Calculated properties

When the reaction MoCl5 → MoCl4* + Cl* at a full inhibitor layer of 3-hexyne (bound by hexyne → C6H9* + ½ H2; 3.2 per nm²) on bare Ru(0001) (1.57 nm² cell, gas at 10 Pa) is calculated with transition-state theory on optB88-vdW//r²SCAN+rVV10 (remark: not checked against measurements; a product has no bond to the surface, and might desorb; an unconfirmed saddle; each molecule is taken to wait as the bound ion; the adsorbed precursor is ionized, so this holds only at about one per cell; the product can fall back, so it assumes a further step that takes 1 s; with estimated vibrations), the log10 of the net rate per site in s⁻¹, ignoring competing reactions (250 °C) is -0.7, the log10 of the net rate per site in s⁻¹, ignoring competing reactions (400 °C) is -3.1 and the log10 of the net rate per site in s⁻¹, ignoring competing reactions (550 °C) is -5.1.